[HSE06 on r2SCAN geometries] indium zinc oxide (amorphous, 1 In per 2 Zn), O atom (bonded to 2 In and 2 Zn; 3.13 Å from the defect) at an O vacancy with one H 2.9 Å away (charge -1; as H on metal; the missing O was bonded to 4 Zn; the metals nearest to the vacant site are Zn at 1.5 Å, Zn at 1.6 Å, Zn at 1.8 Å, Zn at 2.3 Å and Zn at 3.2 Å) (remark: such values missed their lab check; a learned potential made the glass; it may ionize in a larger cell; metals trap two of the electrons, and in HSE06 such forms are almost never as stable as charge +1): ¹⁷O NMR quadrupolar coupling parameter C_Q = -1.62 MHz
[r2SCAN with semicore states] amorphous In-Ga-Zn oxide (In:Ga:Zn = 4:1:1), O atom (bonded to 2 In and 1 Ga at 1.79 to 2.22 Å), defect-free, quenched sample 5 (remark: such values missed their lab check; a learned potential made the glass; the sign means little, as η is near 1): ¹⁷O NMR quadrupolar coupling parameter C_Q = -3.69 MHz
[LAK on r2SCAN geometries] amorphous In-Zn oxide (In:Zn = 2:1), O atom (bonded to 4 In at 2.15 to 2.28 Å), defect-free, quenched sample 4 (remark: such values missed their lab check; a learned potential made the glass): ¹⁷O NMR quadrupolar coupling parameter C_Q = 1.57 MHz
[r2SCAN with semicore states] indium gallium oxide (amorphous, 2 In per 1 Ga), O atom (bonded to 3 In and 1 Ga at 2.07 to 2.26 Å), pristine, quenched model 5 (remark: such values missed their lab check; a learned potential made the glass): ¹⁷O NMR quadrupolar coupling parameter C_Q = 2.71 MHz
[r2SCAN] amorphous In-Ga-Zn oxide (In:Ga:Zn = 1:4:1), O atom (bonded to 1 In and 2 Ga; 2.71 Å from the defect) at an O vacancy holding one H (charge -1; as H on metal; the missing O was bonded to 3 Ga; nearest metals Ga at 1.6 Å, Ga at 1.7 Å, Ga at 2.1 Å, Ga at 3.4 Å and Ga at 3.5 Å) (remark: such values missed their lab check; a learned potential made the glass; metals trap two of the electrons, and in HSE06 such forms are almost never as stable as charge +1): ¹⁷O NMR quadrupolar coupling parameter C_Q = 3.64 MHz, quadrupole asymmetry parameter η = 0.14
[r2SCAN] amorphous In-Zn oxide (In:Zn = 1:5), O atom (bonded to 4 Zn; 3.48 Å from the defect) at interstitial H (charge -1; as a hydroxyl; nearest metals Zn at 2.4 Å, Zn at 2.5 Å, Zn at 2.7 Å, Zn at 2.8 Å and Zn at 2.8 Å) (remark: such values missed their lab check; a learned potential made the glass; it may ionize in a larger cell; metals trap two of the electrons, and in HSE06 such forms are almost never as stable as charge +1): ¹⁷O NMR quadrupolar coupling parameter C_Q = 1.88 MHz, quadrupole asymmetry parameter η = 0.51
[r2SCAN] amorphous In-Ga oxide (In:Ga = 3:1), O atom (bonded to 4 In; 3.83 Å from the defect) at interstitial H (charge -1; as a hydroxyl; nearest metals Ga at 2.3 Å, In at 2.4 Å, Ga at 2.6 Å, In at 2.6 Å and In at 3.4 Å) (remark: such values missed their lab check; a learned potential made the glass; it may ionize in a larger cell; metals trap two of the electrons, and in HSE06 such forms are almost never as stable as charge +1): ¹⁷O NMR quadrupolar coupling parameter C_Q = 1.81 MHz, quadrupole asymmetry parameter η = 0.84
[LAK on r2SCAN geometries] amorphous In-Ga-Zn-O (In:Ga:Zn = 2:3:1), O atom (bonded to 2 Ga at 1.80 to 1.81 Å), pristine, quenched model 5 (remark: such values missed their lab check; a learned potential made the glass): ¹⁷O NMR quadrupolar coupling parameter C_Q = -4.47 MHz